Calculated properties

formula; symmetry; case; method; clamped-ion permittivity ε_∞ used for AMSET transport calculations
AgTl3Te2; P2_1/c, No. 14; -; perturbation theory (r²SCAN); 15.6
NaSbI4; P2/c, No. 13; temperature: 600, bands: hse06, carriers: holes, doping: 19; perturbation theory (r²SCAN); 5.3
clinopyroxene MgGeO3; C2/c, No. 15; -; perturbation theory (r²SCAN); 3.2
Ga2InSb3; Cc, No. 9; -; perturbation theory (r²SCAN); 15.7
CdCu2SiTe2S2; Fmm2, No. 42; -; perturbation theory (r²SCAN); 8.8
KAs; P212121; -; perturbation theory (r²SCAN); 6.5
W3TeO12; P1; -; perturbation theory (r²SCAN+U); 5.2
orthorhombic SiAs2; Pbam, No. 55; -; perturbation theory (r²SCAN); 10.4
wurtzite CdS; P63mc; temperature: 900, bands: hse06, carriers: holes, doping: 19; perturbation theory (r²SCAN); 5.4
ZnBeTe2; P-4m2; -; perturbation theory (r²SCAN); 7.4
pseudowollastonite-type SrGeO3; C2/c, No. 15; -; perturbation theory (r²SCAN); 2.9
Ag2BeGeO4; Pc; temperature: 300, bands: hse06, carriers: holes, doping: 19; perturbation theory (r²SCAN); 4.3